Computed values

Calculations on Zn₄PtRh₃ in No. 166 with r²SCAN yield a mean Bader basin volume (Rh) of 16.1 Å³, a mean Bader basin volume (Pt) of 18.3 Å³ and a mean Bader basin volume (Zn) of 10.3 Å³.